First-principles data

Task: estimate the rigid-ion Morse (force field) result for TiSn2SiO8 (P3m1, trigonal) (remark: doubtful: the cell and its end members may not have kept one structure).
Answer: TiSi3O8–TiSn3O8 mixing energy (P3m1 endmembers as reference) 6.251 meV per atom

Q: What does PBE give for TiSnSi2O8 (P3m1, trigonal) (remark: doubtful: it includes the strain energy of another functional's geometry)?
A: The TiSi3O8–TiSn3O8 mixing energy (P3m1 endmembers as reference) is 0.992 meV per atom.